Calculated properties

Q: What does r²SCAN on r²SCAN+rVV10 geometries give for a free-standing (001) film of 6 cation layers cut from α-PbO2-type (Pbcn) GeO2 (indexed on a 4.3 × 5.3 × 4.8 Å cell, 2×1 cell, with 5 H2O taken up on each face per 46 Å² cell) (remark: not checked against measurements)?
A: The total energy minus the energies of bulk rutile (P42/mnm) and isolated H2O at 0 K is -56.9 meV per cation and the ΔE_bulk of the parent crystal vs. rutile (P42/mnm) is 108.8 meV per cation.